Simulation summary

At the r2SCAN ΔSCF on r2SCAN+rVV10 geometries level, a C atom (in C12H30HfN3; bonded to 3 H and C; one of 6 alike) of the adsorbed product of the step O-H* + Hf(NEt2)4 → O-Hf(NEt2)3* + HNEt2 on (0001)-oriented α-Al2O3 with its surface hydroxylated to 15.3 bridging OH per nm² (surface concentration Γ = 0.73 nm⁻²) (remark: its lab check passed, but had no case like this; the product may have lower forms) shows a core-level C 1s binding energy (from the vacuum level of the adsorbate-free surface, calibrated to one measured line) of 288.68 eV.

At the HSE06 ΔSCF on r2SCAN+rVV10 geometries level, a C atom (in C4H12N, which has no bond to the surface; bonded to 2 H, N and C) of reacted BuNH2 (turned into C4H12N (with H from the slab, with no bond to the surface)) on TiO2(001) (anatase, hydroxylated, terminal OH at 4.7 nm⁻²) (surface concentration Γ = 0.78 nm⁻²) (remark: the real surface's full reconstruction is left out; other products may be lower) shows a core-level C 1s binding energy (from the vacuum level of the adsorbate-free surface, calibrated to one measured line) of 292.30 eV.

At the RPBE ΔSCF on r2SCAN+rVV10 geometries level, a C atom (bonded to H and 2 C; one of 5 alike) of intact adsorbed benzaldehyde on Mo(110)-(2×1) with 0.5 ML of O in threefold hollow sites (surface concentration Γ = 0.89 nm⁻²) (remark: its lab check passed, but had no case like this) shows a core-level C 1s binding energy (from the Fermi level, calibrated to one measured line) of 283.90 eV.

At the r2SCAN ΔSCF on r2SCAN+rVV10 geometries level, a C atom (bonded to O, and to N and Si of the surface) of intact adsorbed CO on clean β-Si3N4(0001) slab (surface concentration Γ = 0.67 nm⁻²) (remark: its lab check passed, but had no case like this; the surface is metastable, as it has a lower form; less sure, as electrons probably drifted into a level that the hole pulls down) shows a core-level C 1s binding energy (from the vacuum level of the adsorbate-free surface, calibrated to one measured line) of 292.88 eV.

According to HSE06 ΔSCF on r2SCAN+rVV10 geometries, a surface C atom (bonded to 3 H, and to C of the adsorbate; 1.8 Å below the adsorbate-free surface's top heavy atom) beside reacted benzaldehyde (turned into C8H9O (with CH3 from the slab, on Si)) on CH3-terminated amorphous SiO2 (4.1 Si-CH3 nm⁻²) (surface concentration Γ = 0.69 nm⁻²) (remark: its lab check passed, but had no case like this; one small patch, and a learned potential made the glass; other products may be lower) has a core-level C 1s binding energy (from the vacuum level of the adsorbate-free surface, calibrated to one measured line) of 289.14 eV.

At the HSE06 ΔSCF on r2SCAN+rVV10 geometries level, a C atom (in CH3In; bonded to 3 H and In) of reacted InMe3 (split into CH3In (on Ga and N), CH3 (on N) and CH3 (on Ga)) on clean GaN(10-10) surface (surface concentration Γ = 1.01 nm⁻²) (remark: its lab check passed, but had no case like this; other products may be lower) shows a core-level C 1s binding energy (from the vacuum level of the adsorbate-free surface, calibrated to one measured line) of 288.95 eV.

At the PBEsol ΔSCF on r2SCAN+rVV10 geometries level, a C atom (bonded to H, 2 C and Ru, and to Ti of the surface; C-C 1.44 Å, C-Ru 2.22 Å, C-surface Ti 2.52 Å) of intact adsorbed RuCp2 on bare C54-TiSi2(001) (coverage 0.64 per nm²) (remark: its lab check passed, but had no case like this; the thin slab distorts; the surface is metastable, as it has a lower form; partly dissociated, with a bond stretched by over 18%) shows a core-level C 1s binding energy (from the Fermi level, calibrated to one measured line) of 285.22 eV.

According to RPBE ΔSCF on r2SCAN+rVV10 geometries, a C atom (in C4F3; bonded to 2 F and C) of reacted hexafluorobutadiene (split into 3 × F (on Al and Ru) and C4F3 (on Al and Ru)) on clean RuAl(110) surface (surface concentration Γ = 1.00 nm⁻²) (remark: its lab check passed, but had no case like this; other products may be lower) has a core-level C 1s binding energy (from the Fermi level, calibrated to one measured line) of 287.89 eV.

According to PBEsol ΔSCF on r2SCAN+rVV10 geometries, a C atom (in CH3; bonded to 3 H, and to Ir of the surface) of reacted ZnMe2 (split into CH3Zn (on Ir) and CH3 (on Ir)) on bare Ir(111) (coverage 0.98 per nm²) (remark: its lab check passed, but had no case like this; other products may be lower) has a core-level C 1s binding energy (from the Fermi level, calibrated to one measured line) of 282.70 eV.

According to HSE06 ΔSCF, an added C atom (bonded to 1 H at 1.09 Å and 3 O at 1.39 to 1.42 Å; 0.6 Å into the amorphous InGaZnO4 from the interface) at C on O's site with added H (charge +4; spin moment 1 μB; 0.4 Å into the amorphous InGaZnO4 from the interface) in a stack of amorphous InGaZnO4 with an amorphous Al2O3 overlayer (remark: atoms' shifts narrowly missed their lab check; one small model of the interface; the mean of any spin-split line; includes a wider rearrangement of the stack; atoms move off their sites; a lower structure may be missing) has a core-level C 1s binding energy (from the valence band maximum of amorphous InGaZnO4, calibrated to one measured line) of 287.18 eV.

According to PBEsol ΔSCF on r2SCAN+rVV10 geometries, a C atom (in C2H4O; bonded to H, O and C, and to Si of the surface) of reacted MeCHO (inserted into a surface Si-Si bond) on (OH + H)/Si(100)-(2×1) (one pair per dimer, all OH on one side of the row) (surface concentration Γ = 0.85 nm⁻²) (remark: other products may be lower) has a core-level C 1s binding energy (from the vacuum level of the adsorbate-free surface, calibrated to one measured line) of 290.23 eV.

At the r2SCAN ΔSCF on r2SCAN+rVV10 geometries level, a C atom (bonded to 2 H and O, and to Ru of the surface) of intact adsorbed HCHO on Ru(0001) with a quarter monolayer of atomic oxygen adsorbed at hcp hollows in a (2×2) arrangement (surface concentration Γ = 0.99 nm⁻²) shows a core-level C 1s binding energy (from the Fermi level, calibrated to one measured line) of 283.98 eV.